First-principles data

Task: estimate the r2SCAN+rVV10 result for a Wulff-shaped particle of tetragonal (P42/nmc) HfO2 (Δμ_w = -1.5 eV relative to an isolated H2O molecule at 0 K, surface and bulk energies only) (remark: this method missed its lab check; rough under about 2 nm).
Answer: equivalent sphere diameter below which it is more stable than the monoclinic (P21/c) phase (at that phase's density) 0.72 nm